{"compound": "dried amorphous SiO2, with strained, exposed Si and 1.4 free OH per nm²", "system": "HfCl4 adsorbed, 1.45 nm² cell", "method": "r2SCAN+rVV10", "remark": "not checked against measurements; one patch of a glass that a learned potential made; the slab has a lower form", "E_ads of the molecule (negative = bound) [eV]": -1.23}
{"compound": "amorphous Si3N4 with 4.3 NH2 and 4.3 NH per nm²", "system": "Mo(C6H6)2 adsorbed, 1.16 nm² cell", "method": "optB88-vdW//r2SCAN+rVV10", "remark": "not checked against measurements; a structure isn't fully relaxed; one patch of a glass that a learned potential made; the slab has a lower form", "E_ads of the molecule (negative = bound) [eV]": -0.92}
{"compound": "bare Ru(0001) surface", "system": "HfCl4 adsorbed on a full inhibitor layer of pivalic acid (bound by tBuCOOH → C5H9O2* + ½ H2; 3.8 per nm²), less one molecule per cell,, 1.57 nm² supercell", "method": "r2SCAN+rVV10", "remark": "not checked against measurements; it binds more strongly between the inhibitors", "E_ads of the molecule (negative = bound) [eV]": -0.55}